| formula | symmetry | case | method | remark | isotropic hyperfine constant a_iso of vanadium-51 [MHz] | A_dip(⁵¹V) (A∥ = A_iso + 2A_dip) [MHz] |
|---|---|---|---|---|---|---|
| germanium | - | substitutional vanadium, at the measured lattice, charge -1, spin 1, about Td symmetry, nucleus: V with 4 Ge at 2.46 to 2.47 Å, part of the defect and with the most spin | DFT-HSE06 | transition-metal guests' couplings missed their lab check; the orbital term is left out, and may be large | -40.1 | 0.00 |
| anatase TiO2 | I41/amd | vanadium (V, which isn't a vacancy) on Ti's site, charge -1, spin 1, about C2v symmetry, nucleus: V with 6 O at 1.93 to 2.07 Å, part of the defect and with the most spin | DD-PBE0 on HSE06 geometries | transition-metal guests' couplings missed their lab check; the orbital term is left out, and may be large | -127 | 51.2 |
| 4H-silicon carbide | - | defect pair of a Si-on-C antisite and a vanadium atom occupying a Si lattice site, 4H polytype, charge -1, spin 1, on the quasi-cubic site of C and the quasi-cubic site of Si, about C3v symmetry, nucleus: V with 4 C at 2.00 to 2.42 Å and 4 Si at 2.28 to 2.65 Å, part of the defect and with the most spin | PBEsol on HSE06 geometries | transition-metal guests' couplings missed their lab check; the orbital term is left out, and may be large | -49.6 | 30.8 |